{"formula": "MoPAs", "sg": "#12", "case": "point defect Se_{P}, 1 in 12", "xc": "optB88-vdW", "density of states within about 0.4 eV of the Fermi level [states/eV per atom]": 0.352}
{"formula": "intermetallic CaLa4Ag5", "sg": "#123", "xc": "HSE", "density of states within about 0.4 eV of the Fermi level [states/eV per atom]": 0.690}
{"formula": "MgAuSe2O6", "sg": "#2", "case": "neutral point defect Vac_{O} (2-fold site), 30-atom cell", "xc": "r²SCAN", "remark": "doubtful: the average over energy may be far from the value at the Fermi level itself, and can even change the other way", "density of states within about 0.4 eV of the Fermi level [states/eV per atom]": 0.162}
{"formula": "intermetallic Mg2WPd9", "sg": "#123", "case": "point defect Zn_{Mg}, 1 in 8", "xc": "HSE", "density of states within about 0.4 eV of the Fermi level [states/eV per atom]": 0.367}
{"formula": "Ca4Rh4SnSi2GeN4", "sg": "#6", "xc": "GGA-PBEsol", "density of states within about 0.4 eV of the Fermi level [states/eV per atom]": 0.235, "highest zone-centre vibration of the computed cell [cm⁻¹]": 924.9, "energy of mixing from Ca2Rh2SiGeN2 and Ca2Rh2SnSiN2 in the P21/m structure [meV/atom]": 3.499}
{"formula": "intermetallic Ba2CuGa3Al4", "sg": "#21", "case": "point defect Tl_{Ga} (5-fold site), 1 in 9", "xc": "GGA-PBEsol", "density of states within about 0.4 eV of the Fermi level [states/eV per atom]": 0.366}
{"formula": "intermetallic Au4Cu2Li3", "sg": "#12", "xc": "HSE", "density of states within about 0.4 eV of the Fermi level [states/eV per atom]": 0.215}
{"formula": "scandium bismuth antimonide Sc4BiSb2", "sg": "#122", "xc": "OFR2", "density of states within about 0.4 eV of the Fermi level [states/eV per atom]": 0.992}
{"formula": "CuAl2-type FeGe2", "case": "point defect Ni_{Fe}, 1 in 8", "xc": "HSE", "density of states within about 0.4 eV of the Fermi level [states/eV per atom]": 0.290, "spin polarisation near the Fermi level [%]": 14.38, "net spin moment of the cell [μB]": 16, "largest spin moment on one atom [μB]": 2.817}
{"formula": "D022 VPt3", "sg": "I4/mmm", "xc": "HSE", "density of states within about 0.4 eV of the Fermi level [states/eV per atom]": 0.594, "spin polarisation near the Fermi level [%]": 41.11, "largest spin moment on one atom [μB]": 1.881, "expt.": "VPt3 (phase not stated): ordered moment = 1 μB (for V, 1.7 K, atomically ordered)"}
{"formula": "intermetallic ZrNbCo4", "sg": "#216", "case": "point defect W_{Zr}, 1 in 4", "xc": "HSE03", "density of states within about 0.4 eV of the Fermi level [states/eV per atom]": 0.599, "spin polarisation near the Fermi level [%]": 31.13, "net spin moment of the cell [μB]": 24.11, "largest spin moment on one atom [μB]": 1.886}
{"formula": "intermetallic La7Ni16", "sg": "#42", "case": "point defect Co_{Ni} (6-fold site), 1 in 32", "xc": "HSE", "density of states within about 0.4 eV of the Fermi level [states/eV per atom]": 0.416}